Calculated properties

Formula & Space group & Case & Theory & Remark & Result \\
\hline
Cd$_{3}$MgO$_{4}$ & P$\bar{4}$3m, cubic & - & GAM & - & ΔH$_{f}$ -1.2 eV atom⁻¹ \\
La3ZnGa2 & P4/mmm & - & DFT-r2SCAN & - & c$_{33}$ 78.04 GPa; c$_{44}$ 34.27 GPa; direction-averaged Drude plasma frequency 3.330 eV; basal-plane Drude plasma energy ħω_p 3.273 eV; free-carrier plasma energy in the c direction 3.442 eV; ρ × λ (directional average) 21.97 10⁻¹⁶ Ω m² \\
CoZnZr & Imma, orthorhombic & - & DFT-PBEsol & - & density of states within about 0.2 eV of the Fermi energy 1.097 states/eV per atom; Hill-averaged shear modulus G$_{H}$ 69.33 GPa; Young's modulus (Voigt–Reuss–Hill average) 181.3 GPa; VRH Poisson's ratio 0.307; speed of sound (longitudinal, polycrystalline) 5.499 km/s; transverse sound velocity v$_{t}$ of the polycrystalline aggregate 2.899 km/s \\
AcHNaSb & P$\bar{6}$m2, hexagonal & +1% uniaxial strain along [0001] & DFT-HSE06 & - & lattice parameter a 4.838 Å; unit-cell parameter c 4.674 Å; mass density 6.534 g/cc; mean nearest-neighbour distance 2.565 Å; min. Sb–1NN distance 2.793 Å; longest Sb bond length in the first coordination shell 2.793 Å \\
Al$_{3}$Cu$_{4}$Rh & P3m1, trigonal & - & OFR2 & - & density of states within about 0.2 eV of the Fermi energy 0.354 states/eV per atom \\
CsGaH$_{4}$ & F$\bar{4}$3m, cubic & - & DFT-HSE06 & - & theoretical smallest direct gap 5.886 eV \\
Al$_{2}$AsGa$_{3}$P$_{4}$ & R3m, rhombohedral & - & DFT-HSE06 & - & theoretical band gap 2.1 eV \\
PtRb$_{2}$S$_{2}$ & Immm, orthorhombic & - & DD-RSH-CAM & - & theoretical band gap 3.2 eV \\
AlAu$_{2}$InS$_{2}$Se$_{2}$ & P1, triclinic & - & HISS & - & Debye temperature from elastic constants 174.5 K \\
ScInAlN3 & P3m1 & +1% biaxial strain in the (0001) plane & DFT-r2SCAN & - & lattice parameter a 3.160 Å; unit-cell parameter c 7.614 Å; mass density 5.768 g/cc; mean nearest-neighbour distance 2.190 Å; min. In–1NN distance 2.286 Å; longest In bond length in the first coordination shell 2.322 Å \\
RuCu3Al2 & Cmmm & - & r2SCAN+rVV10 & - & cell volume per atom 13 Å³/atom \\
MgLu3O & Pm-3m & - & MACE-MPA-0 (machine-learned potential) & - & Hill-averaged shear modulus G$_{H}$ 37.33 GPa; Young's modulus (Voigt–Reuss–Hill average) 97.03 GPa; c$_{11}$ 109.3 GPa; c$_{12}$ 66.52 GPa; c$_{44}$ 54.19 GPa; VRH Poisson's ratio 0.300 \\
CaAlF6 & Fm-3m & +1.5% uniaxial strain along [111], other dimensions held & PET-MAD-S 1.6 (machine-learned potential) & without LO-TO splitting & maximum zone-center phonon frequency (no LO-TO splitting) 590 cm⁻¹ \\
Ba$_{2}$NPtZn & P4/mmm, tetragonal & - & DFT-r2SCAN & - & ΔH$_{f}$ -0.5 eV atom⁻¹ \\
gamma-CuTi & P4/nmm, tetragonal & - & HISS & - & theoretical band gap 0.0 eV \\
As$_{2}$BGa & R3m, rhombohedral & +0.5% biaxial strain in the (10-10) plane & SOGGA11-X & - & theoretical band gap 2.7 eV \\